* gas-phase dissociative ionization e⁻ + thd → (CH3)3CC(O)CHCO + tBu⁺ + 2 e⁻, parent molecule: the neutral radical of the 2,2,6,6-tetramethyl-3,5-heptanedionato ligand: PBE0-D3(BJ)//ωB97X-D3(BJ) (remark: not checked against measurements) thermochemical threshold energy at 0 K 7.57 eV
* gas-phase ion-pair formation e⁻ + Sb(OEt) → Sb⁻ + OEt⁺ (rearranged) + e⁻: CCSD(T)//ωB97X-D3(BJ) (remark: not checked against measurements) thermochemical threshold energy at 0 K 7.78 eV
* gas-phase dissociative electron attachment e⁻ + Ru(EtCp)Me(CO) → RuMe(CO) + EtCp⁻: B2GP-PLYP-D3(BJ)//ωB97X-D3(BJ) (remark: not checked against measurements) thermochemical threshold energy at 0 K 2.37 eV
* the gas-phase dissociative ionization e⁻ + SnMeBr2 → SnBr2 + CH3⁺ + 2 e⁻: ωB97M-V//ωB97X-D3(BJ) (remark: not checked against measurements) thermochemical threshold energy at 0 K 10.77 eV
* F⁻ production by DEA to gas-phase TiHF2 with TiHF as the neutral fragment: B2GP-PLYP-D3(BJ)//ωB97X-D3(BJ) (remark: not checked against measurements) thermochemical threshold energy at 0 K 3.02 eV
* gas-phase dissociative electron attachment e⁻ + GaMe2(NH3) → GaMe2⁻ + NH3: r2SCAN-D4//ωB97X-D3(BJ) (remark: not checked against measurements) thermochemical threshold energy at 0 K -0.29 eV
* the gas-phase dissociative electron attachment e⁻ + Al(nBu)Cl2 → AlCl2 + nBu⁻: B2GP-PLYP-D3(BJ)//ωB97X-D3(BJ) (remark: not checked against measurements) thermochemical threshold energy at 0 K 3.47 eV
* gas-phase dissociative attachment (e + GeH(CF3) → CF3⁻ + GeH): CCSD(T)//ωB97X-D3(BJ) (remark: not checked against measurements) thermochemical threshold energy at 0 K 0.94 eV